Computed values

We ran PBE0-D3(BJ)//ωB97X-D3(BJ) on SH⁻ formation from Se(SH)$_2$ by gas-phase DEA with loss of neutral Se(SH) (remark: not checked against measurements) and found that its thermochemical threshold energy at 0 K is -0.01 eV.
We ran r2SCAN-D4//ωB97X-D3(BJ) on the gas-phase dissociative ionization e⁻ + V(iPr)Cl3 → V(iPr)Cl2 + Cl⁺ + 2 e⁻ (remark: not checked against measurements) and found that its thermochemical threshold energy at 0 K is 16.77 eV.